crystal & system & method & remark & result \\
\hline
amorphous SiO$_2$ with a surface OH density of 4.1 nm⁻² & F atom (bonded to Si of the surface) of reacted BF3 (split into BF2 (on O) and F (on Si)), coverage 0.69 per nm² & PBEsol ΔSCF on r²SCAN+rVV10 geometries & not checked against measurements; one small patch, and a learned potential made the glass; the surface is metastable, as it has a lower form; other products may be lower & F 1s XPS chemical shift referenced to the F atom bonded to B in the free BF$_3$ molecule -1.61 eV \\
hydroxylated α-Al$_2$O$_3$(0001) (15.3 bridging OH/nm²) & F atom (bonded to C; accepting an H bond from O; one of 2 alike) of intact adsorbed CF2, coverage 0.73 per nm² & r²SCAN ΔSCF on r²SCAN+rVV10 geometries & not checked against measurements & F 1s XPS chemical shift referenced to the F atom bonded to C in the free CF$_2$ molecule -4.87 eV; ΔBE_initial(F 1s) vs. F bonded to C in CF$_2$(g) -3.11 eV; F 1s BE shift due to final-state effects, referenced to F bound to C in CF$_2$ vapor -1.76 eV \\
clean monoclinic HfO$_2$(001) surface & F atom (in F5W; bonded to W; one of 2 alike) of reacted WF6 (split into F5OW (with O from the slab, on Hf) and F (on Hf)), coverage 0.95 per nm² & r²SCAN ΔSCF on r²SCAN+rVV10 geometries & not checked against measurements; the surface is metastable, as it has a lower form; other products may be lower; less sure, as electrons probably drifted into a level that the hole pulls down & F 1s XPS chemical shift referenced to the F atom bonded to W in the free WF$_6$ molecule -1.11 eV; F 1s BE shift due to final-state effects, referenced to F bound to W in WF$_6$ vapor -1.28 eV \\